Computed values

Task: estimate the PBEsol result for Zr2Rh4NiIr (No. 65).
Answer: V/N 15 Å3/atom